rev-vdW-DF2 predicts that Rh(211) with adsorbed SiH3OC(CF3)(CHC(CF3)(O)) (remark: some starts fell apart, so it may be short-lived) has a minimum bond length from adsorbed-species oxygen to surface rhodium of 2.06 angstrom, a minimum bond length from adsorbed-species carbon to surface rhodium of 2.15 angstrom, a max. O-C bond length (adsorbate) of 1.36 angstrom, a longest C-C bond length in the adsorbate of 1.53 angstrom, an internal O-Si bond length of the adsorbate of 1.69 angstrom and an internal Si-H bond length of the adsorbate of 1.49 angstrom.